Calculated properties

W on Al's site in wurtzite AlN in P63mc (charge +1, spin 1, about C3v symmetry, nucleus: Al with 4 N at 1.87 to 1.90 Å, 3.19 Å from the atom with the most spin, mean of 6 alike) was studied in r²SCAN on HSE06 geometries (remark: the isotropic part lacks core polarization), where its isotropic hyperfine parameter a for ²⁷Al equals 11.4 MHz and its ²⁷Al dipolar hyperfine coupling b (A<sub>∥</sub> = a<sub>iso</sub> + 2b) equals 1.01 MHz.